First-principles data

formula	symmetry	case	functional	remark	Mo 3d core-level binding energy shift from the defect-free crystal [eV]
2H-MoS2	P63/mmc	F on S's site next to O on S's site, 2H polytype, at the measured lattice, charge +1, atom: Mo with 1 O at 2.04 Å, 1 F at 2.22 Å and 4 S at 2.38 Å, 2.0 Å from the defect	PBEsol ΔSCF on r2SCAN geometries	such values missed their lab check, which had only other elements	0.89